Calculated properties

[r2SCAN ΔSCF on r2SCAN+rVV10 geometries] uncovered (110) face of molybdenum, Ta atom (bonded to 5 Cl, and to 2 Mo of the surface) of intact adsorbed TaCl5, surface coverage 0.89 nm⁻² (remark: not checked against measurements; at best metastable, as a reacted form is lower; less sure for a transition metal in a compound): core-level Ta 4f7/2 binding-energy shift (relative to Ta bonded to 5 Cl in gaseous TaCl5, after adding the adsorbate-free surface's work function) = -5.55 eV, initial-state part of the Ta 4f7/2 shift (relative to Ta bonded to 5 Cl in gaseous TaCl5, after adding the adsorbate-free surface's work function) = -2.14 eV, final-state (screening) part of the Ta 4f7/2 shift (relative to Ta bonded to 5 Cl in gaseous TaCl5, after adding the adsorbate-free surface's work function) = -3.41 eV
[r2SCAN with semicore states] non-crystalline In–Ga–Zn oxide with [In]:[Ga]:[Zn] = 1:1:2, In atom (bonded to 5 O at 2.07 to 2.24 Å), undefected host, quenched structure no. 3 (remark: such values missed their lab check, which had only other elements; a learned potential made the glass): quadrupole coupling C_Q of ¹¹⁵In = -239 MHz
[r2SCAN+rVV10] interfacial Si dangling bond with two Si and one O neighbours at SiO₂ on Si₀.₇₅Ge₀.₂₅(001) coherently strained to Si, 0.7 Å into the Si0.75Ge0.25 from interface 2, total charge 0, reaction: Si-H + HF → Si-F + H2 (remark: one path at one site in one model; an end point may not be fully relaxed; the products have a lower arrangement; not checked against measurements): energy of the final state relative to the neutral passivated site alone and HF in the gas = -0.41 eV
[rev-vdW-DF2] Si₂H₆(ads) → 2 SiH₃(ads) on Rh(111) with 4.0 preadsorbed Cl atoms per nm², 1.01 nm² surface supercell (remark: this method missed its lab check on clean surfaces' barriers; an adsorbed state may be short-lived; the path may rise further; only an estimate, as no saddle converged; further bonds break past the saddle): reverse activation barrier from the separately adsorbed products = 3.37 eV
[ωB97M-V//ωB97X-D3(BJ)] gas-phase dissociation Ru(C4H6) → Ru + 1,3-C4H6, ligand: butadiene (remark: not checked against measurements; an atom's spin-orbit lowering may be too small): bond dissociation energy at 0 K = 2.31 eV
[HSE06-D3(BJ)//r2SCAN+rVV10] H-covered In₀.₅Ga₀.₅P(001), 2×2 reconstructed, reaction H* → H(g) (desorption of a radical) at a surface P atom, every dimer bearing a single H, lateral cell area of 1.28 nm² (remark: not checked against measurements; one random arrangement of the alloy): desorption energy = 3.38 eV
[DFT-r2SCAN] molybdenum disilicide (space group I4/mmm), iridium replacing silicon (Ir(Si)) (remark: not checked against measurements): formation energy relative to that of Ir's most stable site (extreme Mo-rich limit, where a native defect costs no energy) = 0.00 eV, formation energy relative to that of Ir's most stable site (extreme Si-rich limit, where a native defect costs no energy) = 7.18 eV, formation energy relative to that of Ir's most stable site (chemical potentials midway between their two extremes) = 2.75 eV
[DFT-r2SCAN] GaN:Te (P63mc, [Te] = 2.7×10²¹ cm⁻³, 6.25% of N sites), periodic neutral impurities, r2SCAN lattice of the undoped host, spin-orbit coupling neglected (remark: not checked against measurements; its carriers are neither clearly free nor bound; the conduction band edge is ill-defined): shift on doping of the lowest level into which the conduction band edge splits = -0.667 eV, spectral weight of the lowest level into which the conduction band edge splits = 55 %, shift on doping of the second-lowest level into which the conduction band edge splits = 0.984 eV, spectral weight of the second-lowest level into which the conduction band edge splits = 31 %
[harmonic transition-state theory on r2SCAN+rVV10//rev-vdW-DF2] reaction Ti(CH3CH(CH2)CH3)CpCl2* + H* → TiCpCl2* + CH3CH(CH3)CH3* on Al-terminated Al3Ti(110) (remark: the same calculation in rev-vdW-DF2 missed its lab check on barriers; may include the slab's own magnetism): log10 of the backward rate constant in s⁻¹ (300 °C, per site at unit coverages) = -8.5
[ωB97M-V/SMD//B3LYP-D4 with no outer waters and a literature proton hydration energy] reaction [WO₃(OH)]⁻(aq) ⇌ [WO₄]²⁻(aq) + H⁺(aq) (remark: this method missed its lab check; the method's mean absolute error on like measurements is 4.1 log units): pKa at 25 °C = 8.4, standard Gibbs energy of reaction at 25 °C = 47.7 kJ/mol
[unimolecular rate theory on PBE0-D3(BJ)] gaseous TiI3, 10 Pa in N₂ diluent (100 Pa) (remark: the same calculation in ωB97M-V missed its lab check on main-group rates): log10 of an upper bound on the total one-step unimolecular decomposition rate in s⁻¹ (100 °C) = -24.8, log10 of an upper bound on the total one-step unimolecular decomposition rate in s⁻¹ (200 °C) = -17.0, log10 of an upper bound on the total one-step unimolecular decomposition rate in s⁻¹ (300 °C) = -12.0, log10 of an upper bound on the total one-step unimolecular decomposition rate in s⁻¹ (400 °C) = -8.6, temperature at which an upper bound on the total one-step unimolecular decomposition rate reaches 0.01 s⁻¹ = 760 °C
[transition-state theory on ωB97M-V//r2SCAN+rVV10] a-HfO₂ with an OH site density of 6.7 sites/nm², bis(cyclopentadienyl)dimethylhafnium adsorbed on a full inhibitor layer of acetylacetone (enol) (bound by Hacac + OH* → C5H7O2* + H2O; 3.3 per nm²), 1.19 nm² surface unit cell (remark: not checked against measurements; one patch of a glass that a learned potential made; with estimated vibrations): Arrhenius activation energy of molecular desorption (250 °C) = 0.64 eV, log10 of the rate constant of molecular desorption in s⁻¹ (150 °C) = 10.1, log10 of the rate constant of molecular desorption in s⁻¹ (250 °C) = 11.6, log10 of the rate constant of molecular desorption in s⁻¹ (350 °C) = 12.6
[harmonic transition-state theory on optB88-vdW//rev-vdW-DF2] BN* dissociation into B* + N* over Si-terminated PtSi(011) (axis order b < a < c) (remark: the same calculation in rev-vdW-DF2 missed its lab check on barriers; the surface itself rearranges; the barrier may be far too high, as the path may not begin at the reactant's lowest pose): log10 of the forward rate constant in s⁻¹ (200 °C) = -14.6, log10 of the forward rate constant in s⁻¹ (300 °C) = -9.8, log10 of the forward rate constant in s⁻¹ (400 °C) = -6.5
[r2SCAN on r2SCAN+rVV10 geometries] β-Si₃N₄(0001) termination carrying 6.0 NH₂ + 6.0 NH per nm², F atom (bonded to Si; F-Si 1.59 Å; one of 2 alike) of intact adsorbed SiF4, surface coverage 0.67 nm⁻²: Bader charge of F (ground state) = -0.84 e, Bader charge of F (with the core hole, counting its charge) = 0.01 e, adsorbate's gain of Bader electrons with the core hole (which overstates the charge transfer) = 0.11, range of the initial-state F 1s shifts over the like atoms (highest less lowest) = 0.06 eV
[HSE06-D3(BJ)//r2SCAN+rVV10] amorphous SiO₂ surface with 4.1 fluorine atoms per square nanometer, etch step (*O)SiF3 + CF4(g) → *OCF3 + SiF4(g) (CF4 breaking the last Si-O back bond; once the site has reacted with 1 HF), reaction site: Si, initial bonds to F: 1.56, 1.57 and 1.57 Å, to O: 1.61 Å, bond broken: 1.61 Å, cell area: 1.45 nm² (remark: r2SCAN+rVV10 missed its lab check on barriers; one patch of a glass that a learned potential made; one site of one small amorphous model; the surface is metastable, as it has a lower form): activation barrier (from the adsorbed state) = 3.31 eV, transition-state energy (relative to the separated reactants) = 3.21 eV, reverse barrier (from the adsorbed products) = 3.37 eV, overall barrier (largest rise from any state to a later one, desorption included) = 3.31 eV
[DFT-r2SCAN] zinc selenide, ruthenium replacing zinc (Ru(Zn)) (remark: this charge state isn't settled): distance from the Ru atom to its nearest neighbour, Se (charge 0) = 2.45 Å, displacement of the Ru atom from the lattice site (charge 0) = 0.01 Å
[DFT-HSE06] diamond cubic Si (space group Fd-3m), B on Si's site next to Zn on Si's site, in its lowest form at each charge (remark: the spin is unsure): relaxation volume (charge 0) = -7.2 Å³, slope of the formation energy with tensile biaxial strain in the (001) plane (charge 0, minimum over orientations) = 19 meV/%, slope of the formation energy with tensile biaxial strain in the (001) plane (charge 0, maximum over orientations) = 74 meV/%, slope of the formation energy with tensile strain under uniaxial stress along [110] (charge 0, minimum over orientations) = -22 meV/%, slope of the formation energy with tensile strain under uniaxial stress along [110] (charge 0, maximum over orientations) = 40 meV/%
[LAK] Cl on O's site in a stack of amorphous SiO2 between Mo(110) electrodes with 1.8 more O per nm², 2.0 Å from the electrode's outer plane at interface 1, at a site bonded to 2 Mo + 1 Si, 8.9×10¹³ per cm² (remark: one site in one model; the defect moves or rebonds away from this site; includes another atom's leaving its site; includes a wider rearrangement of the stack; only its sign was checked against measurements): shift of the electron barrier (positive if the effective work function rises) = 0.16 eV
[HSE06 (relaxed in HSE06)] low-density a-InGaZnO₄ (5.53 g/cm³) with interstitial H, model 4 (168 atoms/cell), Fermi level at EC, reservoir ½H₂ (remark: a learned potential made the glass; not checked against measurements; includes a lasting rearrangement of the glass): formation energy at the most stable site (charge -1, as a hydroxyl beside two trapped electrons) = -0.66 eV
[r2SCAN-D4//ωB97X-D3(BJ)] gas-phase dissociative ionization e⁻ + IrCp(PF3) → Ir(PF3) + Cp⁺ + 2 e⁻ (remark: not checked against measurements; a ground state's spin is unsure): thermochemical threshold energy at 0 K = 11.48 eV
[rev-vdW-DF2] NiCp adsorbed on Ni/Si-terminated NiSi(010) (axes b < a < c): shortest bond from adsorbate Ni to surface Si = 2.21 Å, shortest bond from adsorbate Ni to surface Ni = 2.53 Å, shortest bond from adsorbate C to surface Ni = 2.15 Å, shortest bond from adsorbate C to surface Si = 1.95 Å, longest C-C bond length within the adsorbate = 1.52 Å, longest Ni-C bond length within the adsorbate = 2.19 Å
[DFT (LDA)] Pca2_1 HfO₂:(La,Sc) with 3.12% La and 3.12% Sc on the cation sublattice and 1.56% charge-compensating V_O on the O sublattice, zero stress, single Hf₃₀LaScO₆₃ SQS, homogeneous polarization switching via Pbcm, O ions crossing the cation planes (remark: not checked against measurements): switching barrier = 155.0 meV per formula unit, energy of the reversed state relative to the start, with the dopants left in place = -2.0 meV per formula unit, spontaneous polarization (half the charge switched along c) = 66.0 μC/cm²
[ωB97X-D3(BJ)] gaseous TeCl(OEt)⁻, doublet, anion of: chloro(ethoxo)tellurium: zero-point energy = 1.909 eV
[r2SCAN-D4 on a saddle from the learned potential OrbMol-v2] the gas-phase oxidative addition W(CO)5 + SiH4 → WH(SiH3)(CO)5 (remark: not checked against measurements; DFT didn't confirm this saddle): transition-state electronic energy relative to the separated reactants (singlet path, step 2 of 2) = -88.0 kJ/mol
[ωB97M-V without VV10//ωB97X-D3(BJ)] gaseous GeHF2, name: difluorogermyl radical (remark: not checked against measurements): mean static electronic polarizability = 4.68 Å³
[RPBE//rev-vdW-DF2] the reaction Si2H6* + Br* → SiH3SiH2* + HBr* on Si-terminated C54-TiSi2(111): activation barrier from the separately adsorbed reactants = 1.03 eV
[r2SCAN+rVV10] 4H-SiC(0001), with one H on each top Si atom, after replacing 6.1 H per nm² by F, reaction H(surface) + HF(g) → F(surface) + H2(g), surface unit cell of 0.98 nm² (remark: this method missed its lab check on metals; on the hexagonally stacked one of this polytype's two terraces): mean reaction energy (from zero up to this coverage) = -1.38 eV, mean reaction energy (from 3.1 per nm² up to this coverage) = -1.37 eV
[harmonic transition-state theory on r2SCAN+rVV10//rev-vdW-DF2] the reaction ScI3* + AlH2* → AlH2I* + ScI2* on Al/Sc-terminated Al3Sc(111) (remark: the same calculation in rev-vdW-DF2 missed its lab check on barriers): log10 of the forward rate constant in s⁻¹ (200 °C, per site at unit coverages) = -2.3, log10 of the forward rate constant in s⁻¹ (300 °C, per site at unit coverages) = 0.3, log10 of the forward rate constant in s⁻¹ (400 °C, per site at unit coverages) = 2.1, log10 of the backward rate constant in s⁻¹ (300 °C, per site at unit coverages) = 9.4
[HSE06 on r2SCAN geometries] amorphous In-Ga-Zn oxide (In:Ga:Zn = 3:1:2), In atom (neighbours O at 2.14, 2.16, 2.17, 2.26 and 2.29 Å; H at 1.88 Å; nearest metal Zn at 3.18 Å; 1.88 Å from the defect) at an O vacancy holding two H (charge 0; as two H on metals; the missing O was bonded to 2 In and 1 Ga; nearest metals Ga at 1.8 Å, In at 2.1 Å, In at 2.4 Å, Ga at 3.4 Å and Zn at 3.5 Å) (remark: such values missed their lab check, which had only other elements; a learned potential made the glass): quadrupole coupling C_Q of ¹¹⁵In = 173 MHz, field-gradient asymmetry η = 0.60
[scalar-relativistic r2SCAN] single uncharged osmium atom in free space, lowest-energy spin-unrestricted solution found: highest occupied orbital energy = -5.02 eV
[transition-state theory on r2SCAN+rVV10] clean (0001) facet of Ru, reaction [C5H14NSi]* + HfCl4 → Cl* + [C5H14NSi]HfCl3* at a full inhibitor layer of (dimethylamino)trimethylsilane (bound by SiMe3(NMe2) → SiC5H14N* + ½ H2; 1.9 per nm²), 1.57 nm² slab cell, gas phase at 10 Pa (remark: not checked against measurements; the product can fall back, so it assumes a further step that takes 1 s; with estimated vibrations): log10 of the net rate per site in s⁻¹, ignoring competing reactions (150 °C) = -14.4, log10 of the net rate per site in s⁻¹, ignoring competing reactions (250 °C) = -14.2, log10 of the net rate per site in s⁻¹, ignoring competing reactions (350 °C) = -14.0
[CCSD(T)//PBE0-D3(BJ)] gas-phase reaction BiCl2(hmds) → BiCl2 + hmds, hmds: bis(trimethylsilyl)amido (remark: not checked against measurements): bond dissociation enthalpy at 298 K = 273.9 kJ/mol